Computed values

1. silicon, In_{Si}-O_{i} associate, N↑ − N↓ equivalent to 0 μB at q = +1 and 1 μB at q = 0: DD-r2SCAN (remark: other motions may carry the capture; such barriers missed their lab check, and real ones can be far lower) E_b (Marcus), electron capture, q = +1 0.77 eV
2. β-gallium(III) oxide, N_{O}-Vac_{O} associate, 4-fold Ga-coordinated O site (mean distance 2.01 Å) and 3-fold Ga-coordinated O site (mean distance 1.87 Å), total magnetic moment 1 μB for q = 0 and 0 μB for q = -1, metastable configuration for q = 0: DD-r2SCAN (remark: one charge is never the lowest (negative U); the host also self-traps holes; such barriers missed their lab check, and real ones can be far lower) Marcus activation energy for hole capture by the defect in charge state -1 0.50 eV
3. tungstenite (tungsten disulphide) (P63/mmc), point defect C_{S}, N↑ − N↓ equivalent to 0 μB at q = 0 and 1 μB at q = -1: HISS (remark: such barriers missed their lab check, and real ones can be far lower) E_b (Marcus), electron capture, q = 0 2.35 eV, classical barrier for hole capture at charge state -1 (configuration-coordinate diagram) 0.36 eV, Marcus activation energy for hole capture by the defect in charge state -1 0.21 eV
4. hexagonal lanthana, point defect N_{O}, spin magnetic moments of 0 and 1 μB in charge states +7 and +6, respectively, metastable in charge state +6: HISS (remark: it has rearranged away from the named sites; one charge is never the lowest (negative U); an unsure charge correction; such barriers missed their lab check, and real ones can be far lower) E_b (Marcus), electron capture, q = +7 0.03 eV
5. IGZO (P2/m), Al_{Ga}-F_{i} associate, cation-ordered cell, M = 2 μB at charge +1, M = 1 μB at charge 0: r2SCAN meta-GGA (remark: the same atoms are lower as another defect; one charge would lose its carrier to a band; other motions may carry the capture; the carrier moves to other atoms on the way, and a lower barrier may exist; from an extrapolated curve; such barriers missed their lab check, and real ones can be far lower) E_b (Marcus), electron capture, q = +1 1.64 eV
6. monoclinic hafnia (P21/c), Ba_{Hf}-Ta_{Hf} associate, N↑ − N↓ equivalent to 0 μB at q = +1 and 1 μB at q = 0: HISS (remark: a lower electronic state was found; one charge is never the lowest (negative U); the carrier changes its orbital on the way; such barriers missed their lab check, and real ones can be far lower) E_b (Marcus), electron capture, q = +1 0.06 eV
7. 4H-silicon carbide, As_{Si}-H_{i} associate, Si k-site, spin moment 0 μB at q = +2, 1 μB at q = +1, not the ground-state structure at q = +2 but a metastable one: HISS (remark: one charge is never the lowest (negative U); the pair isn't bound at some charges; the carrier changes its orbital on the way; one vibration describes it poorly; from an extrapolated curve; such barriers missed their lab check, and real ones can be far lower) E_b (Marcus), electron capture, q = +2 0.05 eV, Marcus activation energy for hole capture by the defect in charge state +1 0.01 eV
8. monoclinic zirconium dioxide (P21/c), point defect Tc_{Zr}, N↑ − N↓ equivalent to 1 μB at q = -2 and 2 μB at q = -3: HSE06 hybrid DFT (remark: the spin is unsure; a lower electronic state was found; one charge is never the lowest (negative U); one vibration describes it poorly; the host also self-traps holes; from an extrapolated curve; such barriers missed their lab check, and real ones can be far lower) Marcus activation energy for hole capture by the defect in charge state -3 1.11 eV
9. gallium(III) arsenide, Si_{As}-Vac_{Ga} associate, N↑ − N↓ equivalent to 0 μB at q = -2 and 1 μB at q = -3: HISS (remark: the pair isn't bound at some charges; other motions may carry the capture; such barriers missed their lab check, and real ones can be far lower) Marcus activation energy for hole capture by the defect in charge state -3 1.71 eV
10. bixbyite indium(III) oxide, point defect Tc_{In}, on In bonded to 6 O at 2.19 Å on average, magnetization 1 μB per cell at charge +3 and 2 μB per cell at charge +2: DD-r2SCAN (remark: such barriers missed their lab check, and real ones can be far lower) E_b (Marcus), electron capture, q = +3 0.49 eV
11. gallium(III) phosphide, point defect Cu_{Ga}, N↑ − N↓ equivalent to 1 μB at q = -1 and 0 μB at q = -2: HSE06 hybrid DFT (remark: such barriers missed their lab check, and real ones can be far lower) Marcus activation energy for hole capture by the defect in charge state -2 0.83 eV
12. sapphire (aluminum oxide), F_{O}-H_{i} associate, spin magnetic moments of 1 and 0 μB in charge states +3 and +2, respectively, metastable in charge state +3: HSE06 hybrid DFT (remark: the pair isn't bound at some charges; from an extrapolated curve; such barriers missed their lab check, and real ones can be far lower) Marcus activation energy for hole capture by the defect in charge state +2 0.30 eV